Simulation summary

Crystal & Symmetry & Case & Functional & Result \\
\hline
gallium(III) arsenide & - & H_i center & r2SCAN & binding energy of a single interstitial H atom -2.05 eV; relaxation volume of one H interstitial 19.5 Å3 \\
Ca2AgAsSe & P-6m2 & - & r2SCAN & mass density 4.61 g/cm³; signed distance to the hull of all other phases (positive above) 92 meV/atom; cohesive energy Ec 3.87 eV atom⁻¹ \\
KMnS2 (potassium manganese sulfide) & Pnma, no. 62 & - & r2SCAN & modulus of rigidity 18 GPa; Young's modulus 46 GPa \\
Pb2Gd2O7 (lead gadolinium oxide) & Fd-3m, no. 227 & - & r2SCAN & modulus of rigidity 76 GPa; Young's modulus 197 GPa \\
BSBr & Pca21, no. 29 & - & HSE06+D3 & calculated energy gap 4.09 eV \\
Li2La3AlTa2O12 & I41/acd, no. 142 & - & HSE06 & calculated direct band gap 5.83 eV; calculated energy gap including spin-orbit interaction 5.77 eV; mass density 6.50 g/cm³; signed distance to the hull of all other phases (positive above) -2 meV/atom \\
Tl2GeO3 & Cmc21 & - & HSE06 & volume 20.5 A^3/atom \\
NiRu3Os6Cu6Zn2H2 & P3m1, no. 156 & - & r2SCAN & E_form 0.02 eV atom⁻¹ \\
Co5Al & P4/mmm & - & r2SCAN & E_form -0.11 eV atom⁻¹ \\
TiRuTe (titanium ruthenium telluride) & F-43m, no. 216 & - & r2SCAN+rVV10 & mass density 8.15 g/cm³; signed distance to the hull of all other phases (positive above) 42 meV/atom; cohesive energy Ec 5.39 eV atom⁻¹ \\
Zn3SbTe2 & Cc, no. 9 & - & r2SCAN+rVV10 & mass density 5.71 g/cm³; signed distance to the hull of all other phases (positive above) 98 meV/atom; cohesive energy Ec 2.42 eV atom⁻¹; DOS(EF) 0.37 per eV per atom \\
Hf3SnO8 (hafnium tin oxide) & P2, no. 3 & Vac_O center & the study of a defect (r2SCAN, against HSE06's band edges) & ΔEf of the defect at midgap under optimal growth conditions for its formation 1.86 eV \\
Mg2AsCl & R-3m, no. 166 & - & HSE06+D3 & volume 24.8 A^3/atom \\
aluminium carbide & R-3c, no. 167 & - & HSE06 & calculated direct band gap 1.28 eV \\
Sc4As3 (scandium arsenide) & I-43d, no. 220 & - & r2SCAN & B0 91 GPa \\
ZnGaSbTe & R3m, no. 160 & - & r2SCAN+rVV10 & E_form -0.34 eV atom⁻¹ \\
Ca4Ni4CrO3(PO4)(P2O7)3 & P1, no. 1 & - & r2SCAN+U & magnetization M 0.00 μB per atom \\
Sr2IrTaO6 (strontium iridium tantalum oxide) & P21/c, no. 14 & neutral Vac_O center & r2SCAN & change in net magnetic moment per vacancy 0.00 μB \\
CuAg3Au2 & C2/m & (20-1) surface & r2SCAN & specific surface energy 1.08 J m-2 \\
Sr2BiInO6 & P21/c & - & r2SCAN+rVV10 & magnetization M 0.00 μB per atom \\
Ba2Bi intermetallic & I4/mmm, no. 139 & - & PBEsol & volume 42.9 A^3/atom \\
TaO(AsO4) & Pnma, no. 62 & - & derived from HSE06, and from the study of self-trapping (r2SCAN, with the carrier's self-interaction removed), with any spin-orbit correction & calculated energy gap, corrected for any spin-orbit coupling, minus the depth of the self-trapped electron state below the CBM 3.73 eV \\
Ac4Mg3Ir2 & P2/m & - & r2SCAN+rVV10 & mass density 7.70 g/cm³; cohesive energy Ec 4.36 eV atom⁻¹; DOS(EF) 0.608 per eV per atom \\
NaCa2Zn2Ga9 intermetallic & Immm, no. 71 & - & r2SCAN & B0 56 GPa \\